Simulation summary

| formula | system | functional | remark | 8 eV total electron ionisation (EI) cross-section [Å²] | 10 eV total electron ionisation (EI) cross-section [Å²] | 12 eV total electron ionisation (EI) cross-section [Å²] | 15 eV total electron ionisation (EI) cross-section [Å²] | 20 eV total electron ionisation (EI) cross-section [Å²] | 30 eV total electron ionisation (EI) cross-section [Å²] |
|---|---|---|---|---|---|---|---|---|---|
| gaseous YF | name: yttrium monofluoride | binary-encounter-Bethe (BEB) theory on G0W0 levels//ωB97X-D3(BJ) | not checked against measurements | 1.09 | 2.36 | 3.30 | 4.28 | 5.53 | 6.61 |
| gaseous La(OMe) | name: methoxolanthanum | binary-encounter-Bethe (BEB) theory on G0W0 levels//ωB97X-D3(BJ) | not checked against measurements | 3.29 | 5.02 | 6.39 | 7.94 | 9.95 | 12.0 |